Calculated properties

compound; space group; theory; result
orthorhombic ZnNi3; Cmmm; DFT-r2SCAN; "Bader partial charge averaged over Ni sites -0.09 e; Bader partial charge averaged over Zn sites 0.28 e"
YInGa2S6; C2/c; DFT-r2SCAN; "Bader partial charge averaged over Y sites 2.07 e; Bader partial charge averaged over In sites 1.48 e; Bader partial charge averaged over Ga sites 1.36 e; Bader partial charge averaged over S sites -1.05 e"
triclinic Na2HP3O9; P-1; DFT-r2SCAN; "Bader partial charge averaged over Na sites 0.90 e; Bader partial charge averaged over H sites 0.68 e; Bader partial charge averaged over P sites 3.87 e; Bader partial charge averaged over O sites -1.56 e"
CdC4O4·2H2O; P21/c; r²SCAN+rVV10; "Bader partial charge averaged over Cd sites 1.42 e; Bader partial charge averaged over H sites 0.65 e; Bader partial charge averaged over C sites 0.88 e; Bader partial charge averaged over O sites -1.26 e"
monoclinic C8H18N4O4; P21/c; r²SCAN+rVV10; "Bader partial charge averaged over C sites 0.17 e; Bader partial charge averaged over H sites 0.05 e; Bader partial charge averaged over O sites -0.63 e; Bader partial charge averaged over N sites 0.05 e"
monoclinic Au2La3O; C2/c; DFT-r2SCAN; "Bader partial charge averaged over La sites 1.55 e; Bader partial charge averaged over Au sites -1.63 e; Bader partial charge averaged over O sites -1.39 e"
monoclinic Sn2BiAgSe4; P2/m; r²SCAN+rVV10; "Bader partial charge averaged over Ag sites 0.39 e; Bader partial charge averaged over Bi sites 1.04 e; Bader partial charge averaged over Sn sites 0.94 e; Bader partial charge averaged over Se sites -0.83 e"
triclinic C6H15Cl3N3P3; P-1; r²SCAN+rVV10; "Bader partial charge averaged over C sites 0.14 e; Bader partial charge averaged over H sites 0.03 e; Bader partial charge averaged over P sites 1.96 e; Bader partial charge averaged over N sites -1.85 e; Bader partial charge averaged over Cl sites -0.56 e"
Hf2Co2Cu; Immm; DFT-r2SCAN; "Bader partial charge averaged over Hf sites 1.46 e; Bader partial charge averaged over Co sites -1.16 e; Bader partial charge averaged over Cu sites -0.58 e"
triclinic C12H19N3O2; P-1; r²SCAN+rVV10; "Bader partial charge averaged over C sites 0.43 e; Bader partial charge averaged over H sites 0.06 e; Bader partial charge averaged over O sites -1.24 e; Bader partial charge averaged over N sites -1.27 e"
orthorhombic Al5Ag5LaBa; Pmmm; DFT-r2SCAN; "Bader partial charge averaged over Ba sites 1.17 e; Bader partial charge averaged over La sites 1.51 e; Bader partial charge averaged over Ag sites -0.96 e; Bader partial charge averaged over Al sites 0.43 e"
V12AlGe3; Pmmm; DFT-r2SCAN; "Bader partial charge averaged over V sites 0.38 e; Bader partial charge averaged over Al sites -0.34 e; Bader partial charge averaged over Ge sites -1.42 e"
monoclinic I2Cl; C2; r²SCAN+rVV10; "Bader partial charge averaged over I sites 0.20 e; Bader partial charge averaged over Cl sites -0.40 e"
monoclinic N2H8Cu3P4O12F4; P21/c; r²SCAN+U+rVV10; "Bader partial charge averaged over N sites -1.19 e; Bader partial charge averaged over H sites 0.51 e; Bader partial charge averaged over Cu sites 1.34 e; Bader partial charge averaged over P sites 3.88 e; Bader partial charge averaged over O sites -1.49 e; Bader partial charge averaged over F sites -0.84 e"
monoclinic Sn3Rh4P; Pm; DFT-r2SCAN; "Bader partial charge averaged over Rh sites -0.48 e; Bader partial charge averaged over Sn sites 0.67 e; Bader partial charge averaged over P sites -0.08 e"
tetragonal InZn2Sc; P4/mmm; DFT-r2SCAN; "Bader partial charge averaged over Sc sites 1.43 e; Bader partial charge averaged over Zn sites -0.47 e; Bader partial charge averaged over In sites -0.48 e"
orthorhombic InY3Te6; Cmc21; r²SCAN+rVV10; "Bader partial charge averaged over Y sites 1.85 e; Bader partial charge averaged over In sites 0.81 e; Bader partial charge averaged over Te sites -1.06 e"
tetragonal Pt3MgSr2Si4; P-4m2; DFT-r2SCAN; "Bader partial charge averaged over Sr sites 1.38 e; Bader partial charge averaged over Mg sites 1.56 e; Bader partial charge averaged over Pt sites -1.74 e; Bader partial charge averaged over Si sites 0.22 e"
orthorhombic TiSc5; Cmmm; DFT-r2SCAN; "Bader partial charge averaged over Sc sites 0.48 e; Bader partial charge averaged over Ti sites -2.14 e"
La3NBr6; Pbca; r²SCAN+rVV10; "Bader partial charge averaged over La sites 1.97 e; Bader partial charge averaged over N sites -1.67 e; Bader partial charge averaged over Br sites -0.71 e"
ZrRuGa2; P21/m; DFT-r2SCAN; "Bader partial charge averaged over Zr sites 1.58 e; Bader partial charge averaged over Ru sites -1.14 e; Bader partial charge averaged over Ga sites -0.22 e"
trigonal PuBr2; P-3m1; r²SCAN+rVV10; "Bader partial charge averaged over Pu sites 1.42 e; Bader partial charge averaged over Br sites -0.71 e"
monoclinic NiSbS; P21/c; DFT-r2SCAN; "Bader partial charge averaged over Ni sites 0.21 e; Bader partial charge averaged over Sb sites 0.52 e; Bader partial charge averaged over S sites -0.73 e"
tetragonal Cu2ScSr; P4/mmm; DFT-r2SCAN; "Bader partial charge averaged over Sr sites 1.19 e; Bader partial charge averaged over Sc sites 1.48 e; Bader partial charge averaged over Cu sites -1.34 e"